Calculated properties

Crystal & Symmetry & Method & Lowest plasmon energy for the electric field along the most conductive direction or averaged over directions [eV] \\
\hline
tetragonal Pt3Sb & I4/mmm, no. 139 & r2SCAN, for the best-conducting or the mean polarisation & 14.16 \\
trigonal Pb5In2Zr2C & P-3m1, no. 164 & r2SCAN, for the best-conducting or the mean polarisation & 13.01 \\